First-principles data

Q: What does r2SCAN give for the (101) surface of orthorhombic Ba2P2O7 (Pnma) (Ba-terminated, with BaO2 and PO3 beneath)?
A: The energy of filled surface states above the top of the valence band is 0.67 eV and the scalar surface stress ½ Tr f (positive if tensile) is -0.7 N/m.

Task: estimate the r2SCAN result for the (110) surface of orthorhombic AgMgVO4 (Pnma) (O-terminated, with O beneath).
Answer: energy of filled surface states above the top of the valence band 0.36 eV and scalar surface stress ½ Tr f (positive if tensile) 0.7 N/m

Task: estimate the r2SCAN result for the (40-1) surface of monoclinic Nd2Ta2O7Cl2 (C2/m) (Cl-terminated, with O beneath) (remark: 4f levels left out).
Answer: energy of filled surface states above the top of the valence band 0.20 eV and scalar surface stress ½ Tr f (positive if tensile) 0.6 N/m

Q: What does r2SCAN give for the (11-20) surface of rhabdophane-type LaPO4 (terminated by a half-occupied layer of O, with a half-occupied layer of O, a half-occupied layer of La2P2, a half-occupied layer of O, 2 O, a half-occupied layer of O and LaP beneath)?
A: The energy of filled surface states above the top of the valence band is 0.42 eV, the E_CBM − E_SS (lowest unoccupied surface state) is 0.28 eV and the scalar surface stress ½ Tr f (positive if tensile) is 1.2 N/m.

Q: What does r2SCAN give for the (010) surface of Ca2AlTaO6 (P21/c) (ending in 2 O over Ca)?
A: The energy of filled surface states above the top of the valence band is 1.03 eV and the scalar surface stress ½ Tr f (positive if tensile) is 1.1 N/m.

Task: estimate the r²SCAN+rVV10 result for the (011) surface of orthorhombic C7H8BNO2 (P212121) (terminated by H (out of CH2), with 2 H (out of CH3O), CH, CH, CHO (out of CH3O), 2 H, HO, C, C, CH (out of CH2) and CHB beneath).
Answer: energy of filled surface states above the top of the valence band 0.14 eV and scalar surface stress ½ Tr f (positive if tensile) 0.0 N/m

Task: estimate the r²SCAN+U result for the (10-12) surface of trigonal ZnNiPdF6 (P-31c) (terminated by 2 F, with 2 F and ZnNi beneath).
Answer: energy of filled surface states above the top of the valence band 0.39 eV, E_CBM − E_SS (lowest unoccupied surface state) 0.81 eV and scalar surface stress ½ Tr f (positive if tensile) 1.3 N/m

Q: What does r²SCAN+U give for the (01-18) surface of gaspéite (NiCO3) (O-terminated, with NiCO beneath)?
A: The energy of filled surface states above the top of the valence band is 0.85 eV, the E_CBM − E_SS (lowest unoccupied surface state) is 0.67 eV and the scalar surface stress ½ Tr f (positive if tensile) is 0.8 N/m.

Task: estimate the r²SCAN+rVV10 result for the (001) surface of monoclinic Bi3SbSe3 (P21/m) (SbSe-terminated, with 2 Bi beneath).
Answer: energy of filled surface states above the top of the valence band 0.20 eV and scalar surface stress ½ Tr f (positive if tensile) 0.1 N/m

Q: What does r²SCAN+rVV10 give for the (001) surface of alpha-HIO3 (O-terminated, with O beneath)?
A: The energy of filled surface states above the top of the valence band is 0.11 eV and the scalar surface stress ½ Tr f (positive if tensile) is -0.1 N/m.

Q: What does r²SCAN+rVV10 give for the (100) surface of tetragonal ordered Mg0.5Cd0.5Te (P-4m2) (terminated by a half-occupied layer of CdTe, with MgTe beneath)?
A: The energy of filled surface states above the top of the valence band is 0.16 eV and the scalar surface stress ½ Tr f (positive if tensile) is 0.2 N/m.

Q: What does r²SCAN+rVV10 give for the (01-1) surface of triclinic CuSeO4·5H2O (P-1) (terminated by H (out of SeH), with OH (out of O2H), O (out of OH), H, H (out of OH), O (out of O2H), OH, Se (out of SeH) and H beneath)?
A: The energy of filled surface states above the top of the valence band is 0.31 eV, the E_CBM − E_SS (lowest unoccupied surface state) is 0.19 eV and the scalar surface stress ½ Tr f (positive if tensile) is 0.0 N/m.

Task: estimate the r2SCAN result for the (100) surface of GeO2 (Pna21) (ending in O over Ge, O and O).
Answer: energy of filled surface states above the top of the valence band 0.96 eV, E_CBM − E_SS (lowest unoccupied surface state) 0.39 eV and scalar surface stress ½ Tr f (positive if tensile) 2.0 N/m

Task: estimate the r²SCAN+U result for the (001) surface of triclinic Zn3V4(PO4)6 (P-1) (O-terminated, with V, O and P beneath).
Answer: energy of filled surface states above the top of the valence band 0.32 eV and scalar surface stress ½ Tr f (positive if tensile) 0.2 N/m

Q: What does r²SCAN+rVV10 give for the (100) surface of tetragonal Cs3CdCl5 (I4/mcm) (CsCl2-terminated, with CsCdCl beneath)?
A: The energy of filled surface states above the top of the valence band is 0.10 eV and the scalar surface stress ½ Tr f (positive if tensile) is 0.2 N/m.

Q: What does r2SCAN give for the (010) surface of monoclinic LiSr3IrO6 (C2/c) (terminated by 2 Sr, with 2 O beneath)?
A: The energy of filled surface states above the top of the valence band is 0.11 eV and the scalar surface stress ½ Tr f (positive if tensile) is 0.6 N/m.

Task: estimate the r²SCAN+U result for the (10-2) surface of monoclinic Cu2CoB2O6 (P21/c) (O-terminated, with O and Cu2CoBO2 beneath).
Answer: energy of filled surface states above the top of the valence band 0.51 eV and scalar surface stress ½ Tr f (positive if tensile) 1.0 N/m

Task: estimate the r2SCAN result for the (100) surface of KPrF4 (Pnma) (ending in half a plane of F over 2 F and F) (remark: 4f levels left out).
Answer: energy of filled surface states above the top of the valence band 0.39 eV, E_CBM − E_SS (lowest unoccupied surface state) 1.11 eV and scalar surface stress ½ Tr f (positive if tensile) 0.9 N/m

Q: What does r²SCAN+U give for the (010) surface of monoclinic LuMoO4 (C2/c) (terminated by 2 O, with Lu beneath)?
A: The energy of filled surface states above the top of the valence band is 0.50 eV and the scalar surface stress ½ Tr f (positive if tensile) is 0.7 N/m.

Q: What does r2SCAN give for the (10-11) surface of rhombohedral Ba3W2O9 (R-3c) (terminated by O (out of BaO2), with BaO (out of BaO2) and O beneath)?
A: The energy of filled surface states above the top of the valence band is 0.22 eV and the scalar surface stress ½ Tr f (positive if tensile) is 0.6 N/m.

Q: What does r2SCAN give for the (112) surface of tetragonal double perovskite Sr2CdWO6 (I4/m) (ending in 2 O over O)?
A: The energy of filled surface states above the top of the valence band is 0.27 eV, the E_CBM − E_SS (lowest unoccupied surface state) is 0.67 eV and the scalar surface stress ½ Tr f (positive if tensile) is 0.3 N/m.

Q: What does r²SCAN+U give for the (100) surface of orthorhombic SrCaCoF7 (Pnma) (F-terminated, with CaF4 beneath)?
A: The energy of filled surface states above the top of the valence band is 0.29 eV, the E_CBM − E_SS (lowest unoccupied surface state) is 0.73 eV and the scalar surface stress ½ Tr f (positive if tensile) is 0.0 N/m.

Task: estimate the r2SCAN result for the (001) surface of orthorhombic K2SbF5 (Cmcm) (terminated by 2 F, with K2SbF beneath).
Answer: energy of filled surface states above the top of the valence band 0.32 eV and scalar surface stress ½ Tr f (positive if tensile) 0.1 N/m

Task: estimate the r2SCAN result for the (001) surface of orthorhombic BaRh2Ge4S6 (Pbca) (GeS-terminated, with Ge beneath).
Answer: energy of filled surface states above the top of the valence band 0.57 eV, E_CBM − E_SS (lowest unoccupied surface state) 0.44 eV and scalar surface stress ½ Tr f (positive if tensile) 0.2 N/m

Q: What does r²SCAN+rVV10 give for the (010) surface of Ba3Si2As4 (C2/c) (ending in Ba over Ba and 2 As)?
A: The energy of filled surface states above the top of the valence band is 0.22 eV and the scalar surface stress ½ Tr f (positive if tensile) is 0.6 N/m.

Q: What does r²SCAN+U give for the (0001) surface of trigonal SrMnSeO6 (P312) (terminated by a half-occupied layer of Sr, with 3 O beneath)?
A: The energy of filled surface states above the top of the valence band is 0.21 eV and the scalar surface stress ½ Tr f (positive if tensile) is -1.0 N/m.

Task: estimate the r2SCAN result for the (10-11) surface of calcite CaCO3 (terminated by a half-occupied layer of CaO2, with CO beneath).
Answer: energy of filled surface states above the top of the valence band 0.41 eV, E_CBM − E_SS (lowest unoccupied surface state) 0.27 eV and scalar surface stress ½ Tr f (positive if tensile) 0.1 N/m

Q: What does r²SCAN+rVV10 give for the (100) surface of Sr2GeSe2S2 (Ama2) (ending in half a plane of Sr over Se)?
A: The energy of filled surface states above the top of the valence band is 0.17 eV and the scalar surface stress ½ Tr f (positive if tensile) is 0.1 N/m.

Task: estimate the r²SCAN+U result for the (100) surface of orthorhombic LaMoO4 (Cmcm) (terminated by a half-occupied layer of LaMoO4, with LaMoO4 beneath).
Answer: energy of filled surface states above the top of the valence band 0.48 eV and scalar surface stress ½ Tr f (positive if tensile) 1.4 N/m

Task: estimate the r2SCAN result for the (100) surface of monoclinic CsSi(P2O7)F (P21) (O-terminated, with F, O and Si beneath).
Answer: energy of filled surface states above the top of the valence band 1.51 eV and scalar surface stress ½ Tr f (positive if tensile) -0.3 N/m

Q: What does r2SCAN give for the (100) surface of chiolite (Na5Al3F14) (terminated by 2 Na, with a half-occupied layer of F and 2 F beneath)?
A: The energy of filled surface states above the top of the valence band is 0.73 eV and the scalar surface stress ½ Tr f (positive if tensile) is -0.2 N/m.

Task: estimate the r²SCAN+rVV10 result for the (11-1) surface of C2H8Cl2CuN4 (C2/c) (ending in 3 N over H2N).
Answer: energy of filled surface states above the top of the valence band 0.24 eV, E_CBM − E_SS (lowest unoccupied surface state) 0.16 eV and scalar surface stress ½ Tr f (positive if tensile) 0.1 N/m